DFT results

gaseous OsF6⁻, quartet, anion of: osmium hexafluoride
functional: ωB97X-D3(BJ)
centre-to-ligand Os–F distance: 1.889 Å
narrowest F–Os–F angle: 90 deg
maximum F–Os–F valence angle: 180 deg